According to r2SCAN, a V_O–NH complex near the o-HfO₂(100)/a-SiO₂ interface (orthorhombic HfO₂ side, distance to interface 1 = 0.7 Å) (remark: one site in one model; one charge is only metastable; the passivant doesn't stay bonded at the defect; includes a wider rearrangement of the stack; its depth differs with its charge; the same calculation in HSE06 missed its lab check) has an ε(+6/+5) above the valence band of orthorhombic-phase HfO₂ of -0.31 eV.